## HfZrO4 (Pc), Mg on Hf's site next to interstitial H, polar orthorhombic phase, Hf and Zr in alternate (001) planes, charge 0, spin 1/2, about C1 symmetry
r2SCAN on HSE06 geometries results
remark: this charge is never the stable one
total spin population on the H atoms: 0.00 electrons
total spin population on the Hf atoms: -0.01 electrons
total spin population on the Mg atoms: -0.01 electrons
total spin population on the O atoms: 1.03 electrons
total spin population on the Zr atoms: -0.02 electrons

## ZrSiO4 (I4_1/amd), H_i-H_i complex, spin-1/2 center with charge -1 and roughly C1 symmetry
DD-PBE0 on HSE06 geometries results
remark: this charge is never the stable one
total spin population on the H atoms: 0.10 electrons
total spin population on the O atoms: 0.17 electrons
total spin population on the Si atoms: 0.02 electrons
total spin population on the Zr atoms: 0.71 electrons